DFT results

| Formula | Space group | Theory | Remark | Result |
|---|---|---|---|---|
| InAl2Sb3 | #36 | DFT (r2SCAN) | - | E_hull (compound itself excluded from the hull) 13 meV/atom |
| Ni3IrN | Pm-3m | DFT (r2SCAN) | the magnetic order is undecided | maximum on-site magnetic moment 0.08 Bohr magnetons; magnetization 0.05 T; abs(P(EF)) 1 %; magnetic energy difference ΔE = E_other − EFM (lowest-energy other order) 0.0 meV per magnetic atom |